{"compound": "NbS", "space_group": "#156", "system": "Nb-site Ce, 1 out of 18", "method": "DFT (PBEsol)", "average DOS within approximately ±0.4 eV of the Fermi level [states/eV per atom]": 0.719}
{"compound": "Z-phase NbCrN", "system": "Nb-site Sb, 1 out of 8", "method": "r2SCAN-L", "average DOS within approximately ±0.4 eV of the Fermi level [states/eV per atom]": 0.463}